SiC (P63mc), Cu on Si's site at the C core of the basal 90° Shockley partial, 4H polytype, Burgers vector 1/3⟨1-100⟩, line along ⟨11-20⟩, glide plane (0001), core structure: glide set, with the single-period reconstruction, one defect per 12.3 Å of line
functional: HSE06 on r²SCAN geometries
remark: the same calculation in r2SCAN missed its lab check in Si
segregation energy to the dislocation with EF at VBM + 0.51 eV, sign chosen so that positive means attraction: 1.89 eV
segregation energy to the dislocation with EF at VBM + 2.61 eV, sign chosen so that positive means attraction: 1.00 eV

cubic gallium(III) antimonide (F-43m), Be_i at the Sb-terminated core of the 90° Shockley partial, Burgers vector 1/6⟨112⟩, line along ⟨110⟩, glide plane (111), core structure: glide set, with the double-period reconstruction, one defect per 17.3 Å of line
functional: HSE06 on r²SCAN geometries
remark: the same calculation in r2SCAN missed its lab check in Si; the core shifts or is rebuilt, so it depends on the defects' spacing; includes the potential of a charged line, which depends on the cell; an electronic state is unsure
segregation energy to the dislocation with EF at VBM + 0.1 eV, sign chosen so that positive means attraction: 0.62 eV
segregation energy to the dislocation with EF at VBM + 0.58 eV, sign chosen so that positive means attraction: 1.56 eV

cubic indium monophosphide (F-43m), Ga_In at the P core of the 90° Shockley partial dislocation, Burgers vector 1/6⟨112⟩, line along ⟨110⟩, glide plane (111), core structure: glide set, with the double-period reconstruction, one defect per 16.7 Å of line
functional: r2SCAN
remark: this method missed its lab check in Si
defect–dislocation binding energy for q = 0, positive for attraction: 0.19 eV

Si (Fd-3m), interstitial F at the perfect 60° dislocation, Burgers vector 1/2⟨110⟩, line along ⟨110⟩, glide plane (111), core structure: glide set, with a 5/7 ring and its core atoms paired along the line, one defect per 15.4 Å of line
functional: r2SCAN
remark: this method missed its lab check
segregation energy to the dislocation with EF at VBM + 0.21 eV, sign chosen so that positive means attraction: 1.16 eV
segregation energy to the dislocation with EF at VBM + 0.34 eV, sign chosen so that positive means attraction: 1.17 eV

cubic gallium monoarsenide (F-43m), substitutional Ge on the Ga site at the As-core undissociated 60° dislocation, Burgers vector 1/2⟨110⟩, line along ⟨110⟩, glide plane (111), core structure: glide set, with a 5/7 ring and a single period, one defect per 16.0 Å of line
functional: r2SCAN
remark: this method missed its lab check in Si; includes the potential of a charged line, which depends on the cell
defect–dislocation binding energy for q = +1, positive for attraction: 0.43 eV

cubic germanium (Fd-3m), Ag_i at the 30° Shockley partial, Burgers vector 1/6⟨112⟩, line along ⟨110⟩, glide plane (111), core structure: glide set, with its core atoms paired along the line, one defect per 16.1 Å of line
functional: HSE06 on r²SCAN geometries
remark: the same calculation in r2SCAN missed its lab check in Si; an electronic state is unsure
defect–dislocation binding energy for q = +1, positive for attraction: 1.12 eV

cubic gallium monophosphide (F-43m), Cu_i at the Ga-terminated core of the 30° Shockley partial, Burgers vector 1/6⟨112⟩, line along ⟨110⟩, glide plane (111), core structure: glide set, with its core atoms paired along the line, one defect per 15.4 Å of line
functional: r2SCAN
remark: this method missed its lab check in Si; includes the potential of a charged line, which depends on the cell
defect–dislocation binding energy for q = +1, positive for attraction: 0.70 eV
defect–dislocation binding energy for q = -1, positive for attraction: 1.33 eV

cubic molybdenum (Im-3m), substitutional Bi (Mo site) at the mixed-character 1/2⟨111⟩ dislocation with 71° between line and Burgers vector, slip vector 1/2⟨111⟩ on (110), line sense along ⟨111⟩, one defect per 8.1 Å of dislocation length
functional: r²SCAN on PBEsol geometries
remark: this method missed its lab check in other metals
binding energy to the dislocation (positive = attractive): 1.53 eV